crystal & space group & case & theory & remark & result \\
\hline
W3Mo2C5 & P-6m2 & - & GGA-PBEsol & without LO-TO splitting & highest Γ-point phonon frequency 745 1/cm \\
MgHgSn2As3P & P1 & - & HSE06 hybrid DFT & - & E_form -0.23 eV atom⁻¹ \\
CsAgHfF6 & P312 & - & PET-OMat-S (machine-learned potential) & - & lowest zone-center optical phonon frequency (negative if imaginary) 29.92 1/cm \\
CaYPd2 & P4/mmm & - & PET-OMat-S (machine-learned potential) & - & bulk modulus K 60 GPa \\
CaV2O6 & C2/m & +1% uniaxial strain along [001], other dimensions held & vdW-DF2 & - & computed band gap 2.49 eV \\
Zr3In & P63/mmc & - & HSE06 hybrid DFT & without LO-TO splitting & highest Γ-point phonon frequency 208 1/cm \\
La6Cu2SiGeSe14 & P3 & -3.6% uniaxial strain along [1-100] & PET-MAD-S 1.6 (machine-learned potential) & - & lowest zone-center optical phonon frequency (negative if imaginary) 27.85 1/cm \\
NiRe2O8 & P-3m1 & under biaxial strain of +3% in the (0001) plane, other dimensions fixed & LDA+U & - & largest single-site spin moment (m_max) 1.796 μ_B; E_strained − E_unstrained 9.723 meV per atom; direction-averaged in-plane stress σ_ip (positive for tension) 3.627 GPa \\
MgSc2Pd3 & P4/mmm & - & GGA-PBEsol & without LO-TO splitting & highest Γ-point phonon frequency 284 1/cm \\
ZnCdHfO4 & Amm2 & - & MACE-MPA-0 (machine-learned potential) & - & E_form -2.25 eV atom⁻¹ \\
NiGa2Se4 & I-4 & - & GGA-PBEsol & - & DOS near E_F (about ±0.2 eV) 0.695 states/eV per atom; DOS spin polarization near E_F -34.22 %; largest single-site spin moment (m_max) 0.827 μ_B \\
Pd2Ga3 & P-3m1 & - & r2SCAN+D3(BJ) & - & DOS near E_F (about ±0.2 eV) 0.258 states/eV per atom \\
HfWTi2Si4 & Pmm2 & - & GGA-PBEsol & - & bulk modulus K 158 GPa \\
Nb5Ag & Cmmm & +3% uniaxial deformation along [100] & DFT-LDA & - & DOS near E_F (about ±0.2 eV) 0.966 states/eV per atom \\
Ba3Pb3Sr2Ta4O18 & P-6 & - & HSE06 hybrid DFT & - & density ρ 7.539 g/cm^3; average nearest-neighbor distance 2.118 Å; unit-cell parameter a 5.998 Å; c-axis lattice parameter 15.70 Å; mean separation ⟨d⟩ between barium and its 6 closest neighbors 2.761 Å; mean separation ⟨d⟩ between lead and its 6 closest neighbors 2.670 Å \\
BaMgAg2Si & I-4m2 & - & r2SCAN meta-GGA & - & volume per atom 23.8 A^3/atom \\